DFT results

With r2SCAN ΔSCF on r2SCAN+rVV10 geometries, we obtain for a Mo atom (bonded to 6 F, and to O of the surface) of intact adsorbed MoF6 on bare, unpassivated (101) surface of the anatase polymorph of TiO₂ (coverage 0.86 per nm²) (remark: its lab check passed, but had no case like this; its calibration, in a metal, may not carry over; at best metastable, as a reacted form is lower; less sure, as electrons probably drifted into a level that the hole pulls down; functionals disagree widely; less sure for a transition metal in a compound) a core-level Mo 3d5/2 binding energy (from the vacuum level of the adsorbate-free surface, calibrated to one measured line) of 240.42 eV.